Computed values

Crystal  Space group  System  Theory  Remark  Result
interstitial N in the subsurface of Si-terminated ZrSi2(021)  -  axes c < a < b, the most weakly bound atom of an adsorbed layer of 9.8 N atoms/nm² (6 per cell), with the others left on the surface, most stable site up to 2.58 Å deep  RPBE on rescaled rev-vdW-DF2 geometries  the same calculation in rev-vdW-DF2 missed its lab check on pure metals; the layer reconstructs the surface, and other reconstructions may be lower; metastable, as a structure with one of the layer's atoms under the surface lies lower  ΔE relative to on-surface N 0.24 eV
H-terminated Si(100)-(2×1) (one H per dimer atom)  -  band of the skeletal bend at N bonded to two C and Mo (mixed with the skeletal bend at Mo bonded to three N and Si; Mo-N stretch of N bonded to two C and Mo; one mode per cell) at the reacting site after the step Si-H* + Mo(NtBu)2(NMe2)2 → Si-Mo(NtBu)2(NMe2)* + HNMe2, 1.2 nm² cell  r2SCAN+rVV10  the product may have lower forms; less sure, as it couples to atoms that were held  harmonic normal-mode frequency 329 cm-1; ν̃_harm with H replaced by ²H 288 cm-1
β-Si3N4(0001) with a NH2 coverage of 6.0 nm⁻² and a NH coverage of 6.0 nm⁻²  -  etch step (*N)2(*NH)Si(NH2) + HF(g) + MeOH(g) → (*N)2(*NH)SiF + CH3OH(g) + NH3(g) (HF replacing NH2, with MeOH as the proton's relay), 1.50 nm² cell  rev-vdW-DF2//r2SCAN+rVV10  not checked against measurements; a proton is already shared or passed in the adsorbed state; other bonds change too  E_coads of both molecules before reaction (negative if bound) -1.38 eV
α-Al2O3  -  Zn–C defect pair (Zn_Al–C_Al), charge +1, spin 1/2, about C1 symmetry, nucleus: O with 4 Al at 1.87 to 2.02 Å, 2.53 Å from the atom with the most spin  hybrid DFT (HSE06)  -  isotropic hyperfine interaction with the oxygen-17 nucleus -13.6 MHz; ¹⁷O dipolar hyperfine coupling T (A∥ = a_iso + 2T) -15.1 MHz; ¹⁷O quadrupole coupling constant 1.13 MHz; asymmetry parameter η 0.76; atomic spin population (Voronoi partitioning) 0.084 electrons; integrated s spin density inside the atomic PAW sphere 0.002 electrons
hydroxylated rutile SnO2(110) with terminal OH groups at 4.7 per nm² and bridging OH groups at 4.7 per nm²  -  O atom (in C2F3O2; bonded to C, and to Sn of the surface) of the adsorbed product of the step OH* + CF3COOH → O2CCF3* + H2O, coverage 0.78 per nm²  PBEsol ΔSCF on r2SCAN+rVV10 geometries  its lab check passed, but had no case like this; the product may have lower forms  E_B(O 1s) (adsorbate-free surface E_vac = 0, calibrated to one experimental line) 537.46 eV; O 1s chemical shift referenced to the substrate's own O 1s line 1.52 eV
reaction Al(CH3CH(CH2)CH3)I2* → AlI2* + CH3CH(CH2)CH3* on Al/Cu-terminated η2-CuAl(001) (axes b < c < a)  -  -  harmonic transition-state theory on RPBE//rev-vdW-DF2  -  log10(k_f/s⁻¹) at 200 °C 5.9; log10(k_f/s⁻¹) at 300 °C 7.0; log10(k_f/s⁻¹) at 400 °C 7.8; log10 k_b (s⁻¹ per site, unit coverages) at 300 °C 8.5; log10 of the reactive sticking coefficient at 300 °C -1.6
bare Cu(100)  -  ordered monolayer of the alkyne C12H5F17 (R-C≡CH → RCC* + ½ H2, R = 1H,1H,2H,2H-perfluorodecyl), 2.25 molecules per nm², 1 per cell  optB88-vdW on rev-vdW-DF2 geometries  not checked against measurements; noisy by about 0.05 eV  work function of the bare surface 4.85 eV
V2AlC (vanadium aluminum carbide)  P63/mmc  Ca diffusion via vacancies, on Al's site, paired with a vacancy of Al  optB86b-vdW on r2SCAN geometries  not checked against measurements; an upper bound; activation energies built on it missed their lab check  activation energy for migration within the (001) plane 0.68 eV; highest saddle-point energy for solute jumps, relative to the most stable solute–vacancy pair 0.11 eV
(0001) face of α-quartz (SiO2) carrying 9.7 geminal silanol groups per square nanometre  -  ordered monolayer of the aminosilane C10H12F5NSi (O-H* + R-SiMe2(NMe2) → O-SiMe2R* + HNMe2, R = pentafluorophenyl), 3.25 molecules per nm², 2 per cell  BEEF-vdW on rev-vdW-DF2 geometries  not checked against measurements; includes a rearrangement of the surface  monolayer formation energy per molecule from the uncoated substrate and the vapor (negative values favorable) 0.14 eV
F_O defect in melt-quenched amorphous InGaZnO4 (quench rate: 270 K/ps)  -  at an O site originally bonded to Ga at 1.87 Å, Zn at 2.03 Å, Zn at 2.05 Å, In at 2.26 Å  HISS  a learned potential made the glass; not checked against measurements; one site in one model; may include the glass's own relaxation; includes a lasting rearrangement of the glass  Fermi level, counted upwards from the conduction band minimum, at which the ion takes two electrons and parts into a neutral O vacancy and a distant ion (charge +1) 0.31 eV
*SiH2(CH3)2 → *SiH(CH3)2 + *H over Co(0001)  -  -  harmonic transition-state theory on r2SCAN+rVV10//rev-vdW-DF2  the same calculation in rev-vdW-DF2 missed its lab check on barriers; it probably has a faster way to split; no saddle was found on the path; further bonds break past the saddle  log10(k_f/s⁻¹) at 200 °C 12.9; log10(k_f/s⁻¹) at 300 °C 13.0; log10(k_f/s⁻¹) at 400 °C 13.1; log10 k_b (s⁻¹ per site, unit coverages) at 300 °C -1.7; log10 of the reactive sticking coefficient at 300 °C 0.0
GaN (gallium nitride)  F-43m  in tension along [100], other stresses relaxed  DFT (r2SCAN)  not checked against measurements; approximate; only a few wavevectors were tested  soft-phonon-limited theoretical strength (true stress) 70.5 GPa; tensile ε_eng at instability onset 32.8 %
polar orthorhombic HfO2  Pca21  Zr–La defect pair (Zr_Hf–La_Hf), charge 0, spin 1/2, about C1 symmetry, nucleus: O with 1 O at 2.08 Å, 2 Hf at 2.09 to 2.10 Å and 1 La at 2.32 Å, with the most spin  hybrid DFT (HSE06)  a lower, rearranged state exists; the electron may be partly the host's own  ¹⁷O A-tensor eigenvalue of smallest magnitude 28.5 MHz; ¹⁷O principal hyperfine coupling constant (middle by magnitude) 29.6 MHz; largest-magnitude principal value of the ¹⁷O hyperfine tensor -233 MHz; core correction A_1c to the ¹⁷O Fermi-contact hyperfine coupling 74.8 MHz
(0001)-oriented wurtzite Al0.67Sc0.33N between shorted (110)-oriented molybdenum electrodes  -  8 cation planes thick, ordered alloy with zigzag chains of the rarer cation, bcc Mo strained to fit the film, single domain, with Ga in place of all the outermost cations at its top interface, polarized toward the top interface  LDA on r2SCAN+rVV10 geometries  the same calculation in HSE06 missed its lab check  electron barrier height for polarization directed away from the interface 0.68 eV; conduction-band offset from the electrode Fermi level (P toward the interface) 1.66 eV; φ_Bp at the interface where P points from the electrode into the film 2.12 eV; E_F − E_V at the interface that the polarisation points towards 1.14 eV
Si3H8* → SiH3SiH2SiH2* + H* over Si-terminated CoSi2(111) in the presence of 3.4 acetylacetonate (acac) per nm²  -  1.49 nm² cell, acac: acetylacetonate  r2SCAN+rVV10//rev-vdW-DF2  the same calculation in rev-vdW-DF2 missed its lab check on clean surfaces' barriers; the layer has a lower arrangement that the search missed; the clean surface's cell may differ in width; the clean surface's value is doubtful; it binds differently on the clean surface  TS energy shift, covered minus clean surface, gas-referenced 1.15 eV
water-induced In–As bond scission in aqueous In(OH)2(H2O)-AsH2 (a molecular model of InAs)  -  1 further explicit water, in pure water, hydrolysis  DLPNO-CCSD(T)/CBS//B3LYP-D4 plus ωB97M-V/SMD solvation  this method missed its lab check; the change with temperature is unreliable; the metal has fewer neighbors than in many solids, so may react far more easily than its film; the metal may hold too few waters; ωB97M-V's barriers on metals are below measured ones  log10 of the Eyring rate constant per bond (s⁻¹) in pure water at 80 °C -5.2; log10 of the Eyring rate constant per bond (s⁻¹) in pure water at 160 °C -3.3
a-In–Ga–Zn–O with cation ratio In:Ga:Zn = 2:3:1  -  O atom (bonded to 2 Ga and 1 Zn; 2.86 Å from the defect) at an O vacancy holding one H (charge +1; as H on metal; the missing O was bonded to 2 In and 2 Ga; nearest metals Ga at 1.9 Å, In at 2.3 Å, Ga at 2.5 Å, In at 2.8 Å and Ga at 3.6 Å)  LAK on r2SCAN geometries  such values missed their lab check; a learned potential made the glass  ¹⁷O NMR quadrupolar coupling parameter C_Q 5.23 MHz
4H-CSi  -  substitutional Er impurity at the Si site (Er_Si), 4H polytype, quasi-cubic (k) Si site, charge +1, 2 unpaired electrons  DFT-PBEsol  rough, as its electronic state depends on the k-points; sensitive to a small gap between the defect's levels  force constant k of the Er–C stretch (3 nearest C atoms) 10.0 eV/Å²; spring constant along the line from erbium to the 4th closest carbon atom 8.9 eV/Å²
Si0.5Ge0.5(100)-(2×1) at 1 ML H coverage (one H on each dimer atom)  -  band of the umbrella of CH3 bonded to C (3 modes per cell) at the reacting site after the step Si-H* + Hf(NEtMe)4 → Si-Hf(NEtMe)3* + HNEtMe, 1.2 nm² cell  rev-vdW-DF2  one random arrangement of the alloy; the product may have lower forms  intensity-weighted mean harmonic frequency 1347 cm-1
a-In–Ga–Zn–O with cation ratio In:Ga:Zn = 3:1:2  -  O atom (bonded to 3 In and 1 Zn; 3.70 Å from the defect) at interstitial H (charge -1; as a hydroxyl; nearest metals Ga at 2.6 Å, In at 2.7 Å, In at 2.7 Å, Zn at 2.8 Å and Zn at 2.8 Å)  LAK on r2SCAN geometries  such values missed their lab check; a learned potential made the glass; metals trap two of the electrons, and in HSE06 such forms are almost never as stable as charge +1; includes a lasting rearrangement of the glass  ¹⁷O NMR quadrupolar coupling parameter C_Q 2.56 MHz
monoclinic ZrO2  P21/c  F on O's site next to Ga on Zr's site, in its lowest form at each charge  hybrid DFT (HSE06)  not checked against measurements  trace of the relaxation volume tensor for q = -2, E_F at the VBM 12.4 Å3; relaxation volume (charge state -2, electron reservoir at the CBM) 13.5 Å3; dΔE_f/dε for (001) in-plane biaxial strain (positive in tension), q = -2, ε_F = 0 at the VBM -228 meV/%; rate of change of formation energy with axial tensile strain, stress applied along [100] only, charge -2, electron chemical potential at the valence band maximum -146 meV/%
fluorinated bixbyite Y2O3(111), with 3.1 F per nm²  -  reaction YI2* + F* + SiI4(g) → YI3* + SiFI3(g) at a top Y atom (originally bonded to 3 O and 3 F), 1.94 nm² cell  HSE06-D3(BJ)//r2SCAN+rVV10  not checked against measurements; a state may be metastable  reaction energy of ligand uptake -0.37 eV
ZnO(10-10) (wurtzite), fluorinated, 11.9 F per square nanometre  -  surface O atom (bonded to 3 Zn; 2.7 Å below the adsorbate-free surface's top heavy atom) beside intact adsorbed SiMe3Cl, coverage 0.75 per nm²  r2SCAN+rVV10  the surface is metastable, as it has a lower form; at best metastable, as a reacted form is lower; a bond of the surface opens  min. O-Zn bond distance 1.87 Å; longest O–Zn bond length 1.90 Å
interstitial oxygen close to the interface of Al2O3 with the (0001) face of 4H-SiC  -  0.5 Å into the amorphous Al2O3 from interface 2, the C face, (000-1), of 4H-SiC against Al2O3, bonded to 3 Al at charge 0, bonded to 4 Al at charge -2, Fermi level at the VBM of 4H-SiC, against O2 molecules  HISS  one site in one model; includes a wider rearrangement of the stack; the defect moves or rebonds away from this site; not converged with the cell's size; not checked against measurements  ΔH_f (q = 0) -2.57 eV